First-principles data

Formula; Symmetry; System; Functional; Remark; Result; measured
ScZrRh2; P4/mmm; -; MACE-MPA-0 (machine-learned potential); without LO-TO splitting; maximum zone-center phonon frequency (no LO-TO splitting) 233 cm⁻¹; -
BiSeO; I4/mmm; uniaxially strained by +2% along [001], zero transverse strain; GGA-PBEsol; -; calculated smallest direct gap 0.462 eV; -
C11b HfPd2; -; -; N12; -; lowest optical phonon frequency at Γ (imaginary shown as negative) 132.7 cm⁻¹; -
TiNbAl2; P4/mmm; -; RPA@r2SCAN; -; ΔHf -0.39 eV per atom; -
Ir2CoAl3; P-3m1; -; v2-sregTM; -; average DOS within approximately ±0.2 eV of the Fermi level 0.441 states/eV per atom; -
WGe2; I4/mmm; -; GGA-PBEsol; -; Debye characteristic temperature from elastic data 461.0 K; -
Al2B4N3P3; C222; -; GGA-PBEsol; -; Debye characteristic temperature from elastic data 913.0 K; -
Mg2HgZn5Se8; P3m1; -; PBEsol+D3(BJ); -; effective mass of electrons 0.10 m0; -
HfNb2Ti3N6; P312; -; GGA-PBEsol; without LO-TO splitting; maximum zone-center phonon frequency (no LO-TO splitting) 589 cm⁻¹; -
gray tin (tin); -; +6.75% shear, axes [110] and [001]; optB88-vdW; -; "average DOS within approximately ±0.2 eV of the Fermi level 0.104 states/eV per atom; total energy per atom referenced to zero strain 12.59 meV atom⁻¹; shear stress τ 1.617 GPa"; -
LaZnGa; Ima2; -; HISS; -; average DOS within approximately ±0.2 eV of the Fermi level 0.322 states/eV per atom; -
In3GaB2As6; P3m1; -; GGA-PBEsol; without LO-TO splitting; maximum zone-center phonon frequency (no LO-TO splitting) 636 cm⁻¹; -
GeSi3C3Sn; Amm2; -; r²SCAN; -; "lattice constant a 3.346 Å; lattice constant b 6.881 Å; c-axis length 9.744 Å; density 4.613 g/cc; mean NN distance 1.974 Å"; -
K2TlAsCl6; R3; (11-20)-plane biaxial strain: -0.8%; GGA-PBEsol; -; volume per atom 30.4 Å3/atom; -
LaIrPt; P-6m2; constrained to the LaIrNi lattice; HSE06; -; calculated bandgap energy 0.00 eV; -
WNi; P4/mmm; -; LDA; -; ΔHf 0.03 eV per atom; -
RbCN; Pmmn; -; GGA-PBEsol; without LO-TO splitting; maximum zone-center phonon frequency (no LO-TO splitting) 2114 cm⁻¹; -
In2Al3P2Sb3; R3m; at 0.5 GPa; PET-OMat-S (machine-learned potential); without LO-TO splitting; maximum zone-center phonon frequency (no LO-TO splitting) 421 cm⁻¹; -
LiPbNO; R3m; -; GGA-PBEsol; -; ΔHf -0.45 eV per atom; -
YPd; Cmcm; -; HSEsol; without LO-TO splitting; maximum zone-center phonon frequency (no LO-TO splitting) 176 cm⁻¹; -
VWTaRu; F-43m; -; GGA-PBEsol; -; bulk modulus B0 267 GPa; -
HfZrSe2Te2; P-3m1; -; HSE06+D3(BJ); without LO-TO splitting; maximum zone-center phonon frequency (no LO-TO splitting) 266 cm⁻¹; -
In7AlP8; F-43m; -; LDA; -; ΔHf -0.26 eV per atom; -
TiAl3; Pmmm; -; HSE06; -; average DOS within approximately ±0.2 eV of the Fermi level 0.328 states/eV per atom; -
zinc blende cadmium selenide; -; -; HSE06; -; "lattice constant a 6.144 Å; density 5.482 g/cc; mean NN distance 2.660 Å; smallest first-neighbour distance of cadmium 2.660 Å; maximum distance from Cd to its first-shell neighbors 2.660 Å"; a = 6.077 Å (zinc blende, perpendicular to surface, X-ray diffraction), density = 5.66 g/cm³ (zinc blende)
K2Ba2GaBO6; Cm; -; r²SCAN; doubtful: the cell and its end members may not have kept one structure; energy of mixing ΔE_mix (reference states: KBaBO3 and KBaGaO3, both in space group C2/m) 29.89 meV atom⁻¹; -
Cu3Au-type Mn3Ge; -; -; AM05; doubtful: it includes the strain energy of another functional's geometry; ΔHf 0.11 eV per atom; -
Ga2AlBP4; P3m1; -; r²SCAN; -; "lattice constant a 3.691 Å; c-axis length 12.34 Å; density 3.435 g/cc; mean NN distance 2.217 Å"; -
Ba2AuO3; Immm; -; r²SCAN; -; average DOS within approximately ±0.2 eV of the Fermi level 0.071 states/eV per atom; -
AgLiSn2Br6; R3; -; r2SCAN+D3(BJ)-ATM; -; static dielectric constant 18.2; -
NaIn2Cl3; C2/m; -; GGA-PBEsol; -; "average ε∞ 4.977; static refractive index n(0) averaged over directions 2.231"; -
Ti2ZnN MAX phase; -; +1.2% [1-100] uniaxial strain; HSE06; -; volume per atom 13.1 Å3/atom; -